First-principles data

At the PW91 level, the (010) surface of CuAl3 (space group C2/m) (8.3 Å film) shows a theoretical energy gap of 0.00 eV.

According to hybrid DFT (HSE06), Al3Ga4S12Sc (space group R3) has a theoretical energy gap of 2.22 eV.